{"formula": "the reaction CHCCHCCCH* + O* → CHCCCHCC* + OH* on Ru(10-11)", "xc": "RPBE//rev-vdW-DF2", "barrier height from the separately adsorbed reactants [eV]": 1.59}
{"formula": "methylated a-SiO2 slab modeling SiOCH, bearing 2.8 Si-CH3 groups and 1.4 OH groups per nm²", "case": "(1-ethyl-1,4-cyclohexadiene)(ethylbenzene)ruthenium adsorbed on a full inhibitor layer of butylphosphonic acid (bound by BuPO3H2 + OH* → PC4H10O3* + H2O; 0.7 per nm²), 1.45 nm² surface unit cell", "xc": "r2SCAN+rVV10", "remark": "not checked against measurements; one patch of a glass that a learned potential made; the slab may have a lower form", "adsorption energy of the intact molecule, negative when bound [eV]": -0.88}
{"formula": "Cl_Si substitutional defect at the (103) symmetric [010]-tilt grain boundary in C11b MoSi2", "case": "solute concentration at the boundary of 1 atom/0.99 nm²", "xc": "r²SCAN", "remark": "not checked against measurements", "segregation energy at the most stable site, relative to a substitutional site in bulk MoSi2 (negative = favorable segregation) [eV]": -1.42}
{"formula": "perovskite SrTiO3 with 1 Ga and 1 Ta both substituting for Ti per 4 formula units", "case": "lowest arrangement found, stress-free, space group P4/m, pseudocubic axes a ≤ b ≤ c, single domain at 0 K and fixed strain", "xc": "LDA", "remark": "the same calculation in r2SCAN+rVV10 missed its lab check; functionals disagree on whether it's polar; omits the quantum motion that keeps real SrTiO3 non-polar", "mean zero-frequency dielectric permittivity ε(0)": 234, "static relative permittivity along the a axis": 70.9, "b-axis static k value": 70.9, "zero-frequency relative permittivity for E ∥ c": 560}
{"formula": "non-crystalline Si3N4 with 4.3 surface NH2 and 4.3 surface NH per square nanometer", "case": "reaction [C5H7O2]* + WCl5 → Cl* + [C5H7O2]WCl4 at a full inhibitor layer of acetylacetone (enol) (bound by Hacac + NH2* → C5H7O2* + NH3; 3.4 per nm²), less one molecule per cell,, 1.16 nm² periodic slab, gas held at 10 Pa", "xc": "transition-state theory on HSE06-D3(BJ)//r2SCAN+rVV10", "remark": "not checked against measurements; its edge-sharing tetrahedra may be unusually reactive; one patch of a glass that a learned potential made; the slab has a lower form; with estimated vibrations", "log10 of the site-normalized net reaction rate in s⁻¹ at 250 °C, with competing channels neglected": -22.5, "log10 of the site-normalized net reaction rate in s⁻¹ at 400 °C, with competing channels neglected": -17.1, "log10 of the site-normalized net reaction rate in s⁻¹ at 550 °C, with competing channels neglected": -14.3}
{"formula": "BaZn2Si2", "sg": "I4/mmm", "case": "r2SCAN structure", "xc": "r2SCAN + spin-orbit coupling + Boltzmann transport with a constant mean free path", "remark": "the same calculation in r2SCAN missed its lab check; a component's sign depends on the scattering that is assumed", "295 K ordinary Hall coeff. (low field, B along a, − for electrons, + for holes) [×10⁻¹⁰ m³/C]": 8.52, "low-field ordinary RH (295 K, H ∥ c) [×10⁻¹⁰ m³/C]": 2.49, "ordinary RH at 295 K (low-field limit, directional average, negative if electron-like) [×10⁻¹⁰ m³/C]": 6.51}
{"formula": "Pbcn-phase HfO2 with Te substituting 3.12% of the cations", "case": "σ = 0, single SQS configuration, Hf31TeO64", "xc": "r2SCAN+rVV10", "remark": "not checked against measurements", "ΔE vs. Pca2_1 [meV per formula unit]": 70.4}
{"formula": "Si(111):H with one H per top Si", "case": "etch step (*Si)2SiF2 + HF(g) + H2O(g) → (*Si)SiF3 + *SiH + H2O(g) (HF breaking the Si-Si back bond, with H2O as the proton's relay; once the site has reacted with 1 HF), surface unit cell of 1.15 nm²", "xc": "transition-state theory on ωB97M-V//r2SCAN+rVV10", "remark": "r2SCAN+rVV10 missed its lab check on barriers; a lower path may exist", "log10 of the first-order rate constant in s⁻¹ for reaction of the adsorbed reactant at 25 °C": -14.8, "log10 of the first-order rate constant in s⁻¹ for reaction of the adsorbed reactant at 250 °C": -3.9, "log10 of the first-order rate constant in s⁻¹ for reaction of the adsorbed reactant at 600 °C": 1.8}
{"formula": "amorphous InGaZnO4 of low density (5.24 g/cm³)", "case": "O atom (bonded to 1 In, 1 Ga and 2 Zn; 2.88 Å from the defect) at an O vacancy (charge +2; the missing O was bonded to 1 In, 1 Ga and 1 Zn; nearest metals In at 2.5 Å, Zn at 2.7 Å, Ga at 2.8 Å, Zn at 3.0 Å and In at 3.1 Å)", "xc": "LAK on r2SCAN geometries", "remark": "such values missed their lab check; a learned potential made the glass", "¹⁷O quadrupole coupling constant (C_Q) [MHz]": -3.67}
{"formula": "clean (110) facet of Mo", "case": "reaction MoOCl4 → MoOCl3* + Cl* at a full inhibitor layer of acetylacetone (enol) (bound by Hacac → C5H7O2* + ½ H2; 3.3 per nm²), 1.54 nm² periodic slab, gas held at 10 Pa", "xc": "transition-state theory on rev-vdW-DF2//r2SCAN+rVV10", "remark": "not checked against measurements; an unconfirmed saddle; each molecule is taken to wait as the bound ion; the adsorbed precursor is ionized, so this holds only at about one per cell; with estimated vibrations", "Ea(from adsorbed state, 400 °C) in the Arrhenius rate law [eV]": 1.12, "log10 of the surface reaction rate constant relative to the adsorbed state, k in s⁻¹, T = 400 °C": 3.8, "log10 of the site-normalised forward rate (s⁻¹) at 400 °C, reverse step neglected": 2.8}
{"formula": "B in place of one Ir atom in the top plane of the Ir(111) surface", "case": "B relaxes off the site", "xc": "rev-vdW-DF2", "remark": "this method missed its lab check on pure metals", "energy change on replacing one iridium atom with boron drawn from gaseous BH3 less 3/2 H2, the removed atom going to solid iridium [eV]": -0.02, "seg. energy (ref. like site at depth 4.4 Å, negative favors this site) [eV]": -0.73}
{"formula": "amorphous HfO2 surface bearing 6.7 OH groups per nm²", "case": "reaction O-H* + MoO2Cl2 → O-MoO2Cl* + HCl at a full inhibitor layer of butylphosphonic acid (bound by BuPO3H2 + OH* → PC4H10O3* + H2O; 3.3 per nm²), less one molecule per cell,, 1.19 nm² periodic slab, gas held at 10 Pa", "xc": "transition-state theory on optB88-vdW//r2SCAN+rVV10", "remark": "not checked against measurements; one patch of a glass that a learned potential made; with estimated vibrations", "Ea(from adsorbed state, 400 °C) in the Arrhenius rate law [eV]": 0.80, "log10 of the surface reaction rate constant relative to the adsorbed state, k in s⁻¹, T = 400 °C": 7.2, "log10(k_rev/s⁻¹) at 400 °C": 10.7, "log10 γ (γ = reaction probability per collision) at 400 °C": -3.4}